a t-HfO2 (101) slab in vacuum (P42/nmc, 6 cation layers) (indexed to lattice parameters 3.6, 3.6 and 5.2 Å, clean slab, each 45 Å² surface cell containing 1 O vacancy and 2 La on outermost-layer Hf sites) was studied in one-shot HSE06 on r2SCAN+rVV10 orbitals and geometries (remark: the same calculation in r2SCAN+rVV10 missed its lab check; the doped film is only metastable; includes the doped film's leaving its phase with the dopants in the middle), where its energy of segregation from the slab's innermost layers (negative when energetically favourable) equals -0.481 eV per La.